Simulation summary

crystal; space group; theory; theoretical band gap Eg [eV]
Sc3AuSi3; C2/m; r²SCAN; 0.00
fluornatrocoulsellite (Na3CaMg3AlF14); -; HSE; 9.34